compound	space group	system	functional	remark	result
CaTlO6I	P312	-	DFT-PBEsol	-	VRH shear modulus G 37.51 GPa; E_VRH 98.60 GPa; elastic stiffness constant C11 186.7 GPa; elastic stiffness constant C12 108.8 GPa; elastic stiffness constant C13 48.35 GPa
CuInO₆Si₂	R3	-	DFT-HSE06	doubtful: it includes the strain energy of another functional's geometry	E_form -2.1 eV atom⁻¹
Ag₃PS₄	Pmn2₁	uniaxial [010] strain of -1.2%	GLLB-SC	-	effective mass of electrons 0.24 m0
CoFePd₂	Imm2	-	DFT (LDA)	-	magnetic moment per atom 1.3 Bohr magnetons per atom